Computed values

Task: estimate the PET-OMat-S (machine-learned potential) result for Ta11NbCr4 in Pm-3m (-1% uniaxial strain along [111]).
Answer: energy relative to the unstrained cell 0.341 meV/atom and uniaxial stress, positive in tension -0.703 GPa